Calculated properties

crystal; case; functional; remark; ¹⁷O QCC (C_Q) [MHz]; ηQ
amorphous InGaZnO4 cooled from the melt at 3 K/ps; "O atom (bonded to 2 In, 1 Ga and 1 Zn; 2.70 Å from the defect) at interstitial H (charge -1; as H on metal; nearest metals Ga at 1.7 Å, Zn at 1.8 Å, Ga at 2.5 Å, In at 2.9 Å and In at 3.2 Å)"; r2SCAN meta-GGA; "such values missed their lab check; a learned potential made the glass; usually not the lowest form at this charge"; 1.85; 0.64